| Crystal | Space group | System | Functional | Remark | Result |
|---|---|---|---|---|---|
| diffusion of the pair of substitutional Sb and a vacancy on Si sites along the (114)[1-10] symmetric tilt grain boundary in C11b WSi2 | - | - | r2SCAN | not checked against measurements | activation energy for migration along [1-10] 2.98 eV; activation energy for migration along [22-1] 3.78 eV; lowest activation energy for migration along the boundary minus that in the bulk 1.92 eV; migration barrier in the easiest direction minus the bulk's, plus the segregation energy -0.94 eV |
| diffusion of the pair of substitutional Cl and a vacancy on Sc sites along the Σ5 (210)[001] symmetric tilt grain boundary in L12 Al3Sc | - | - | RPBE | not checked against measurements; a path might leave an antisite behind; a lower path may exist | activation energy for migration along [001] 1.74 eV |
| Ni2Al3 | P-3m1 | Sc migration by the vacancy mechanism, starting from Sc on Ni's site and a vacancy of Ni, whose lowest pair has Sc moved to Al's site | optB86b-vdW on r²SCAN geometries | not checked against measurements; an upper bound; activation energies built on it missed their lab check | E_m in the (001) plane 2.29 eV; E_m (3D), upper bound 2.39 eV; highest saddle-point energy for solute jumps, relative to the most stable solute–vacancy pair 1.53 eV |
| trigonal diniobium nitride | P-31m | Zr diffusion via vacancies, replacing niobium, with a niobium-site vacancy as its partner | PBEsol on r²SCAN geometries | not checked against measurements; activation energies built on it missed their lab check | E_m in the (001) plane 3.19 eV; E_m (3D), upper bound 3.71 eV; highest saddle-point energy for solute jumps, relative to the most stable solute–vacancy pair 2.79 eV |
| diffusion of the pair of substitutional Cu and a vacancy on Ni sites along the Σ5 (310)[001] symmetric tilt grain boundary in CsCl-type NiAl | - | - | r2SCAN | not checked against measurements; a lower path may exist | activation energy for migration along [001] 1.37 eV; activation energy for migration along [1-30] 3.02 eV; lowest activation energy for migration along the boundary minus that in the bulk -1.45 eV; migration barrier in the easiest direction minus the bulk's, plus the segregation energy -1.87 eV |
| cubic zirconium carbide | Fm-3m | diffusion of interstitial Mo | RPBE on r²SCAN geometries | not checked against measurements | E_m (3D) 0.78 eV; highest saddle-point energy along the Mo diffusion path relative to bulk Mo 8.99 eV |
| orthorhombic titanium disilicide | Fddd | Co diffusion via vacancies, from substitutional Co on the Si sublattice plus an Si vacancy, the most stable pair having Co on an Ti site, lattice parameters a < b < c | RPBE on r²SCAN geometries | not checked against measurements; an upper bound; activation energies built on it missed their lab check | E_m along [1-10] 1.02 eV; E_m (3D), upper bound 1.10 eV; highest saddle-point energy for solute jumps, relative to the most stable solute–vacancy pair 0.85 eV |
| hexagonal vanadium nitride | P-6m2 | Zn diffusion via vacancies, replacing nitrogen, with a nitrogen-site vacancy as its partner | RPBE on r²SCAN geometries | not checked against measurements; an upper bound; a structure wasn't relaxed in its final electronic state; activation energies built on it missed their lab check | E_m in the (001) plane 2.64 eV; E_m (3D), upper bound 3.77 eV; highest saddle-point energy for solute jumps, relative to the most stable solute–vacancy pair 0.32 eV |
| MoP | P-6m2 | Ge migration by the vacancy mechanism, on P's site, paired with a vacancy of P | RPBE on r²SCAN geometries | not checked against measurements; activation energies built on it missed their lab check | E_m in the (001) plane 1.80 eV; E_m (3D), upper bound 3.86 eV; highest saddle-point energy for solute jumps, relative to the most stable solute–vacancy pair 1.70 eV |
| hexagonal vanadium aluminum carbide | P63/mmc | K diffusion via vacancies, replacing aluminum, with an aluminum-site vacancy as its partner | optB86b-vdW on r²SCAN geometries | not checked against measurements; activation energies built on it missed their lab check | E_m in the (001) plane 1.14 eV; highest saddle-point energy for solute jumps, relative to the most stable solute–vacancy pair 1.14 eV |
| hexagonal tantalum disilicide | P6222 | diffusion of interstitial Cd | RPBE on r²SCAN geometries | not checked against measurements | E_m along [001] 1.16 eV; E_m (3D) 1.22 eV; highest saddle-point energy along the Cd diffusion path relative to bulk Cd 7.26 eV |
| diffusion of the interstitial B along the (101)[010] symmetric tilt grain boundary in θ-CuAl2 | - | - | RPBE | not checked against measurements; a lower structure of the clean boundary exists | activation energy for migration along [010] 1.05 eV; activation energy for migration along [-101] 1.05 eV; lowest activation energy for migration along the boundary minus that in the bulk 0.79 eV; migration barrier in the easiest direction minus the bulk's, plus the segregation energy 0.50 eV |
| Ta2C | P-3m1 | Re migration by the interstitial mechanism | PBEsol on r²SCAN geometries | not checked against measurements | E_m in the (001) plane 2.82 eV; E_m (3D), upper bound 3.54 eV; highest saddle-point energy along the Re diffusion path relative to bulk Re 9.94 eV |
| cubic niobium carbide | Fm-3m | diffusion of interstitial Os | RPBE on r²SCAN geometries | not checked against measurements; the ideal crystal is unstable in this method | E_m (3D) 1.23 eV; highest saddle-point energy along the Os diffusion path relative to bulk Os 9.78 eV |
| diffusion of the Ni vacancy along the coincidence interface of Si-terminated NiSi2(111) with N-terminated TiN(111) | - | matched at 7:12 surface cells, rotated by 10.9°, TiN strained by -2.8% and -2.8% | RPBE | the same calculation in r2SCAN missed its lab check; an idealized interface | activation energy for migration along [-101] 2.05 eV; activation energy for migration along [1-21] 2.05 eV; lowest activation energy for migration along the boundary minus that in the bulk 0.21 eV; migration barrier in the easiest direction minus the bulk's, plus the segregation energy -1.26 eV |
| hexagonal niobium disilicide | P6222 | Ag diffusion via vacancies, replacing silicon, with a silicon-site vacancy as its partner | optB86b-vdW on r²SCAN geometries | not checked against measurements; activation energies built on it missed their lab check | E_m along [001] 0.85 eV; E_m (3D), upper bound 1.11 eV; highest saddle-point energy for solute jumps, relative to the most stable solute–vacancy pair 0.51 eV |
| Ni adatom on Ni/Si-terminated δ-Ni2Si(101) | - | without reconstruction, thermodynamically most stable termination | r2SCAN | this method missed its lab check on pure metals' adatoms; may include the magnetism of the slab's underside; uses lower magnetic states in which it wasn't relaxed | E_m (∥ [010]) 0.60 eV; E_f + E_m, diffusion ∥ [010], stoichiometric, 300 °C 1.24 eV; diffusion barrier along [010] measured from the lowest-energy metastable state on the pathway 0.23 eV |
| cubic cobalt disilicide | Fm-3m | Ga diffusion via vacancies, replacing silicon, with a silicon-site vacancy as its partner | PBEsol on r²SCAN geometries | not checked against measurements; a structure wasn't relaxed in its final electronic state; a saddle isn't fully relaxed; an upper bound; activation energies built on it missed their lab check | E_m (3D) 1.62 eV; highest saddle-point energy for solute jumps, relative to the most stable solute–vacancy pair 1.06 eV |
| orthorhombic dimolybdenum carbide | Pbcn | diffusion of interstitial Sn, b > c > a | optB86b-vdW on r²SCAN geometries | not checked against measurements | E_m along [001] 0.71 eV; E_m (3D) 2.02 eV; highest saddle-point energy along the Sn diffusion path relative to bulk Sn 8.08 eV |
| cubic tantalum carbide | Fm-3m | Ir diffusion via vacancies, replacing tantalum, with a tantalum-site vacancy as its partner | r2SCAN | not checked against measurements; activation energies built on it missed their lab check | E_m (3D) 4.68 eV; highest saddle-point energy for solute jumps, relative to the most stable solute–vacancy pair 2.37 eV |
| hexagonal molybdenum monocarbide | P-6m2 | Cr diffusion via vacancies, replacing molybdenum, with a molybdenum-site vacancy as its partner | r2SCAN | not checked against measurements; activation energies built on it missed their lab check | E_m in the (001) plane 2.94 eV; E_m (3D), upper bound 3.35 eV; highest saddle-point energy for solute jumps, relative to the most stable solute–vacancy pair 2.39 eV |
| orthorhombic titanium monosilicide | Pnma | Ir diffusion via vacancies, on the Ti site, paired with a V_Ti, axes b < c < a | PBEsol on r²SCAN geometries | not checked against measurements; activation energies built on it missed their lab check | E_m along [010] 3.31 eV; E_m (3D), upper bound 3.79 eV |
| trigonal ditungsten carbide | P-31m | Zn diffusion via vacancies, replacing tungsten, with a tungsten-site vacancy as its partner | PBEsol on r²SCAN geometries | not checked against measurements; activation energies built on it missed their lab check | E_m along [001] 2.79 eV; E_m (3D), upper bound 3.39 eV; highest saddle-point energy for solute jumps, relative to the most stable solute–vacancy pair 2.54 eV |
| cubic AlSc | Pm-3m | migration of the Sc vacancy, self-diffusion | r2SCAN | not checked against measurements; the whole cell distorts, so it may depend on the cell's size; an upper bound; activation energies built on it missed their lab check | E_m (3D) 1.52 eV |
| rutile GeO2 | P42/mnm | Zn migration by the interstitial mechanism, path: the lowest for long-range travel along one line, charge +2 | PBEsol | not checked against measurements | migration barrier 0.04 eV; migration volume (positive if pressure raises the barrier) 0.1 Å3; rate of change of the diffusion barrier with equibiaxial tensile strain in the (001) plane 4 meV/%; slope of the hopping barrier versus tensile strain for uniaxial loading along [100] 1 meV/% |
| Ta2AlC | P63/mmc | Nb migration by the interstitial mechanism | PBEsol on r²SCAN geometries | not checked against measurements | E_m in the (001) plane 1.19 eV; E_m (3D), upper bound 6.71 eV; highest saddle-point energy along the Nb diffusion path relative to bulk Nb 4.04 eV |
| beta-silicon carbide | - | diffusion of interstitial Ta, path: the lowest for long-range travel, charge +4 | HSE06 | not checked against measurements | migration barrier 2.40 eV; migration volume (positive if pressure raises the barrier) 1.3 Å3; rate of change of the diffusion barrier with equibiaxial tensile strain in the (001) plane, lowest value over orientations -112 meV/%; dE_m/dε for in-plane biaxial strain, (001) plane (ε > 0 in tension, max. over orientations) 39 meV/%; minimum strain derivative of the migration barrier over orientations, uniaxial stress along [110] (tensile strain positive) -75 meV/%; maximum strain derivative of the migration barrier over orientations, uniaxial stress along [110] (tensile strain positive) 56 meV/% |
| hexagonal palladium silicide | P-62m | diffusion of interstitial In | RPBE on r²SCAN geometries | not checked against measurements | E_m along [001] 2.57 eV; highest saddle-point energy along the In diffusion path relative to bulk In 3.07 eV |
| CuAu-I ordered In0.5Ga0.5As | P-4m2 | diffusion of interstitial Au, an ordered alloy, path: the lowest for long-range travel within one plane, charge +1 | HSE06 | not checked against measurements | migration barrier 0.44 eV |
| diffusion of the interstitial H in bulk RuAl | - | - | r2SCAN | this method missed its lab check | migration energy 0.19 eV |
| diffusion of the interstitial N along the coincidence interface of tetragonal MoSi2(110) with N-terminated WC-type TaN(0001) | - | commensurate 4:9 interface supercell, rotated 0.1°, TaN strained 2.8%/2.5% | r2SCAN | this method missed its lab check; an idealized interface; some host atoms leave their sites in the lowest form | activation energy for migration along [-111] 1.90 eV; migration energy in the plane, orthogonal to [-111] 1.90 eV; lowest activation energy for migration along the boundary minus that in the bulk 0.94 eV; migration barrier in the easiest direction minus the bulk's, plus the segregation energy -2.71 eV |
| diffusion of the pair of substitutional Cl and a vacancy on Si sites in bulk NiSi2 | - | - | PBEsol | the same calculation in r2SCAN missed its lab check | migration energy 1.60 eV |